H-decorated B_Si near the (001) Si–SiO2 interface, depth in Si = 3.7 Å, relative to interface 1 / HSE (remark: one site in one model; the passivant doesn't stay bonded at the defect; its depth differs with its charge; this method missed its lab check) / isotropic Si-29 hyperfine coupling of the atom with the most spin (charge state -1): -178.5 MHz